formula, space group, case, functional, remark, result
tetragonal MnTa₂, I4/mmm, -, MACE-MPA-0 (machine-learned potential), -, elastic modulus C44 107.7 GPa; ν_VRH 0.336; isotropic aggregate V_P 5.164 km/s; isotropic aggregate V_S 2.564 km/s; Debye temperature from elastic constants 342.8 K
trigonal LuLiSTe, P3m1, "I(Te) defect, 1 of 9 replaced", DFT-PBEsol, "doubtful: the moment doesn't fit the electron count, so bands are partly filled on this k-mesh", net spin magnetization integrated over the cell 0.665 Bohr magnetons; largest local magnetic moment (spin contribution) 0.029 Bohr magnetons
L10 PtCo, -, "Zr(Co) defect, 1 of 16 replaced", DFT-HSE06, doubtful: it includes the strain energy of another functional's geometry, ΔE_sub -2.99 eV
monoclinic Al₂Ga₃N₃SbAs, Cm, -, DFT-r2SCAN, -, theoretical band gap 0.00 eV
Al4N3P, Pm, "Sb substituting for P, 1 in 4", DD-r2SCANH, -, theoretical HOMO-LUMO gap 1.143 eV
(010) monoclinic Cd₂MgSTe₂ surface, Cm, 11.0-Å-thick slab, r2SCAN+D3(BJ)-ATM, -, electron affinity (EA) 3.63 eV
tetragonal Mo₄W₅Ta, P4/mmm, -, DFT-PBEsol, -, ΔH_f -0.04 eV/atom
(101) tetragonal Tl₂SeI₄ surface, I4/mmm, 5.9-Å-thick slab, DFT-HSE06, -, avg. NN distance r_NN 2.985 Å; slab thickness between the outermost nuclei 3.041 Å; minimum interatomic distance 2.802 Å
triclinic Al₃Ga₄P₂As₅, P1, -, DFT (LDA), -, theoretical largest gap near E_F 1.237 eV; theoretical HOMO-LUMO gap 1.237 eV
rhombohedral Cd₄Ba₄P₄BrCl₃, R3m, -, DFT (LDA), doubtful: it includes the strain energy of another functional's geometry, ΔH_f -1.26 eV/atom
trigonal ZnCaGe, P31m, "neutral Ca(Ge) defect (3-fold site), vs. pure elements, 27 atoms/cell", DFT (LDA), doubtful: it includes the strain energy of another functional's geometry, energy of formation 3.22 eV
cubic NiCo₄Nb, F-43m, "Hf(Nb) defect, 1 of 4 replaced", DFT-r2SCAN, -, cell parameter a 6.620 Å; avg. dopant–NN distance (16 neighbors) 2.801 Å; ΔV_atom/V_atom 0.856 %
tetragonal Ag₃AuSc₂, P4mm, "In(Ag) defect (next to 5 Ag and 5 Sc), 1 of 12 replaced", DFT-r2SCAN, -, density of electronic states g(E) within roughly 0.4 eV on either side of the Fermi level 0.321 states/eV per atom
triclinic SnLa₃O₃, P-1, "Se(O) defect (site 3 of 3), 1 of 12 replaced", optB88-vdW, doubtful: it includes the strain energy of another functional's geometry, ΔE_sub 3.53 eV
triclinic SnCdSe₂, P-1, "neutral Hᵢ defect, vs. pure elements, 24 atoms/cell", r2SCAN+D3(BJ), -, energy of formation 1.50 eV
hexagonal Pt₂Si₃, P6₃/mmc, "Au(Si) defect (4-fold site), 1 of 18 replaced", DFT-r2SCAN, -, cell parameter a 3.908 Å; lattice parameter c 12.17 Å; avg. dopant–NN distance (4 neighbors) 2.746 Å; ΔV_atom/V_atom 1.187 %